We ran r2SCAN+rVV10 with HSE06 band edges on As on Sb's site in Li2Ba2SbAs [P-6m2] (in the growth that favours it most) (remark: Its formation energy is below zero at every Fermi level, so either the crystal takes up this defect in bulk, or a competing phase that would limit it isn't listed) and found that its E_form at the VBM (q = 0) is -0.24 eV, its E_form at the VBM (q = -1) is 1.38 eV and its E_form at the VBM (q = -2) is 3.40 eV. When the (0001) surface of La16Al13 [P-62m] (ending in 3 La over Al) is calculated with DFT-r2SCAN, the work function Φ is 2.19 eV.